{"formula": "Ti3ZrN4", "sg": "Cmmm", "xc": "r²SCAN", "Zr rms displacement from equilibrium along a, ⟨u_a²⟩^(1/2), at 298 K [angstrom]": 0.050, "rms displacement u_rms of Zr along [010] at T = 298 K [angstrom]": 0.055, "rms displacement of Zr along c at 298 K [angstrom]": 0.048, "Ti rms displacement from equilibrium along a, ⟨u_a²⟩^(1/2), at 298 K [angstrom]": 0.063, "rms displacement u_rms of Ti along [010] at T = 298 K [angstrom]": 0.064, "rms displacement of Ti along c at 298 K [angstrom]": 0.063}
{"formula": "NiP2O6", "sg": "C2/c", "xc": "r²SCAN+U", "Ni rms displacement from equilibrium along a, ⟨u_a²⟩^(1/2), at 298 K [angstrom]": 0.074, "rms displacement u_rms of Ni along [010] at T = 298 K [angstrom]": 0.071, "rms displacement of Ni along c at 298 K [angstrom]": 0.073, "P rms displacement from equilibrium along a, ⟨u_a²⟩^(1/2), at 298 K [angstrom]": 0.071, "rms displacement u_rms of P along [010] at T = 298 K [angstrom]": 0.068, "rms displacement of P along c at 298 K [angstrom]": 0.074}
{"formula": "CoSc2Si2", "sg": "C2/m", "xc": "r²SCAN", "Sc rms displacement from equilibrium along a, ⟨u_a²⟩^(1/2), at 298 K [angstrom]": 0.073, "rms displacement u_rms of Sc along [010] at T = 298 K [angstrom]": 0.074, "rms displacement of Sc along c at 298 K [angstrom]": 0.071, "Co rms displacement from equilibrium along a, ⟨u_a²⟩^(1/2), at 298 K [angstrom]": 0.070, "rms displacement u_rms of Co along [010] at T = 298 K [angstrom]": 0.065, "rms displacement of Co along c at 298 K [angstrom]": 0.074}
{"formula": "Ta2MgO6", "sg": "Pbcn", "xc": "r²SCAN", "Mg rms displacement from equilibrium along a, ⟨u_a²⟩^(1/2), at 298 K [angstrom]": 0.075, "rms displacement u_rms of Mg along [010] at T = 298 K [angstrom]": 0.077, "rms displacement of Mg along c at 298 K [angstrom]": 0.070, "Ta rms displacement from equilibrium along a, ⟨u_a²⟩^(1/2), at 298 K [angstrom]": 0.057, "rms displacement u_rms of Ta along [010] at T = 298 K [angstrom]": 0.058, "rms displacement of Ta along c at 298 K [angstrom]": 0.054}
{"formula": "CrLaAsO", "sg": "P4/nmm", "xc": "r²SCAN", "rms displacement of La along c at 298 K [angstrom]": 0.079, "rms displacement of La perpendicular to c at 298 K [angstrom]": 0.071, "rms displacement of Cr along c at 298 K [angstrom]": 0.092, "rms displacement of Cr perpendicular to c at 298 K [angstrom]": 0.099, "rms displacement of As along c at 298 K [angstrom]": 0.098, "rms displacement of As perpendicular to c at 298 K [angstrom]": 0.093}
{"formula": "MgGa2I8", "sg": "C2/m", "xc": "r²SCAN+rVV10", "I rms displacement from equilibrium along a, ⟨u_a²⟩^(1/2), at 298 K [angstrom]": 0.170, "rms displacement u_rms of I along [010] at T = 298 K [angstrom]": 0.188, "rms displacement of I along c at 298 K [angstrom]": 0.161}
{"formula": "TiNiSi-type CoMnGe", "xc": "r²SCAN", "Ge rms displacement from equilibrium along a, ⟨u_a²⟩^(1/2), at 298 K [angstrom]": 0.078, "rms displacement u_rms of Ge along [010] at T = 298 K [angstrom]": 0.067, "rms displacement of Ge along c at 298 K [angstrom]": 0.076}
{"formula": "Li5NBr2", "sg": "Immm", "xc": "r²SCAN", "Li rms displacement from equilibrium along a, ⟨u_a²⟩^(1/2), at 298 K [angstrom]": 0.152, "rms displacement u_rms of Li along [010] at T = 298 K [angstrom]": 0.162, "rms displacement of Li along c at 298 K [angstrom]": 0.160, "N rms displacement from equilibrium along a, ⟨u_a²⟩^(1/2), at 298 K [angstrom]": 0.096, "rms displacement u_rms of N along [010] at T = 298 K [angstrom]": 0.114, "rms displacement of N along c at 298 K [angstrom]": 0.115}
{"formula": "ZnBeS2", "sg": "R3m", "xc": "r²SCAN", "rms displacement of Zn along c at 298 K [angstrom]": 0.091, "rms displacement of Zn perpendicular to c at 298 K [angstrom]": 0.095, "rms displacement of Be along c at 298 K [angstrom]": 0.091, "rms displacement of Be perpendicular to c at 298 K [angstrom]": 0.097, "rms displacement of S along c at 298 K [angstrom]": 0.078, "rms displacement of S perpendicular to c at 298 K [angstrom]": 0.082}
{"formula": "CrAlBi2O6", "sg": "R3", "xc": "r²SCAN+U", "rms displacement of O along c at 298 K [angstrom]": 0.078, "rms displacement of O perpendicular to c at 298 K [angstrom]": 0.079}
{"formula": "CrVMoO7", "sg": "P-1", "xc": "r²SCAN+U", "Cr rms displacement from equilibrium along a, ⟨u_a²⟩^(1/2), at 298 K [angstrom]": 0.069, "rms displacement u_rms of Cr along [010] at T = 298 K [angstrom]": 0.071, "rms displacement of Cr along c at 298 K [angstrom]": 0.077, "V rms displacement from equilibrium along a, ⟨u_a²⟩^(1/2), at 298 K [angstrom]": 0.073, "rms displacement u_rms of V along [010] at T = 298 K [angstrom]": 0.069, "rms displacement of V along c at 298 K [angstrom]": 0.069}
{"formula": "Sr3Ge2O7", "sg": "I4/mmm", "xc": "r²SCAN", "rms displacement of Sr along c at 298 K [angstrom]": 0.064, "rms displacement of Sr perpendicular to c at 298 K [angstrom]": 0.071, "rms displacement of Ge along c at 298 K [angstrom]": 0.054, "rms displacement of Ge perpendicular to c at 298 K [angstrom]": 0.052, "rms displacement of O along c at 298 K [angstrom]": 0.078, "rms displacement of O perpendicular to c at 298 K [angstrom]": 0.079}
{"formula": "Hf3TiO8", "sg": "P-1", "xc": "r²SCAN", "O rms displacement from equilibrium along a, ⟨u_a²⟩^(1/2), at 298 K [angstrom]": 0.072, "rms displacement u_rms of O along [010] at T = 298 K [angstrom]": 0.074, "rms displacement of O along c at 298 K [angstrom]": 0.075}
{"formula": "CrK2H2F8", "sg": "P2_1/c", "xc": "r²SCAN+U", "K rms displacement from equilibrium along a, ⟨u_a²⟩^(1/2), at 298 K [angstrom]": 0.150, "rms displacement u_rms of K along [010] at T = 298 K [angstrom]": 0.137, "rms displacement of K along c at 298 K [angstrom]": 0.156, "Cr rms displacement from equilibrium along a, ⟨u_a²⟩^(1/2), at 298 K [angstrom]": 0.111, "rms displacement u_rms of Cr along [010] at T = 298 K [angstrom]": 0.113, "rms displacement of Cr along c at 298 K [angstrom]": 0.131}
{"formula": "Ba12Cl5F19", "sg": "P-62m", "xc": "r²SCAN", "rms displacement of Ba along c at 298 K [angstrom]": 0.101, "rms displacement of Ba perpendicular to c at 298 K [angstrom]": 0.100, "rms displacement of Cl along c at 298 K [angstrom]": 0.118, "rms displacement of Cl perpendicular to c at 298 K [angstrom]": 0.128, "rms displacement of F along c at 298 K [angstrom]": 0.139, "rms displacement of F perpendicular to c at 298 K [angstrom]": 0.130}
{"formula": "Mn3MgO7", "sg": "R-3", "xc": "r²SCAN+U", "rms displacement of Mg along c at 298 K [angstrom]": 0.083, "rms displacement of Mg perpendicular to c at 298 K [angstrom]": 0.083, "rms displacement of Mn along c at 298 K [angstrom]": 0.085, "rms displacement of Mn perpendicular to c at 298 K [angstrom]": 0.056, "rms displacement of O along c at 298 K [angstrom]": 0.091, "rms displacement of O perpendicular to c at 298 K [angstrom]": 0.072}